Computed values

* Nb2CuCS2 [P3m1]: r2SCAN V/N 15 Å³ per atom
* Y2TiNiCu2Al3 [Amm2]: r2SCAN ρ_calc 5.237 g/cm3, mean nearest-neighbor separation 2.585 Å, a-axis lattice constant 3.954 Å, lattice constant b 11.72 Å, cell parameter along the c axis 6.740 Å, avg. NN distance at the Ti site (11 neighbors) 2.890 Å
* VMoSi4C6 [P3m1]: PBEsol (remark: without LO-TO splitting) maximum zone-center phonon frequency (no LO-TO splitting) 796 1/cm
* Ti2Cr [Cmcm]: PBEsol formation energy 0.1 eV/atom
* CdPbSTe [Pmm2]: MS0 V/N 30 Å³ per atom
* MgHg3S2Te2 [Pm], -0.8% biaxial strain in the (001) plane: PBEsol V/N 29 Å³ per atom
* InGaAl2N4 [Amm2], -0.5% biaxial strain in the (001) plane: MACE-MPA-0 (machine-learned potential) V/N 12 Å³ per atom
* ordered Cd0.25Zn0.5Hg0.25Se0.25Te0.75 [Cm], (001) biaxial strain, ε_∥ = +2%, ε_⊥ = 0: PET-OMAD-S+D3(BJ) (machine-learned potential) (remark: without LO-TO splitting) maximum zone-center phonon frequency (no LO-TO splitting) 185 1/cm